At the r2SCAN level, ZnAl2GeN4 [I-42m] (temperature: 300) shows a lattice thermal conductivity along c at 300 K by the Boltzmann equation in r2SCAN of 75.83 W/(m K) and a rise in the lattice thermal conductivity in r2SCAN at 300 K with one isotope of each element of 9.4 %. According to r2SCAN, Li2MgNb4O8 [P2/m] has a shear modulus of 116 GPa and a Young's modulus of 283 GPa. At the r2SCAN level, Cu5LiCs2Se6 [P-4m2, tetragonal] shows a density of 5.48 g/cm³, an energy above competing phases of 67 meV/atom, a cohesive energy of 3.29 eV/atom and a states at Fermi level of 0.62 per eV per atom. At the r2SCAN level, Ir9Si5 [P-3m1, trigonal] shows a theoretical band gap of 0.0 eV.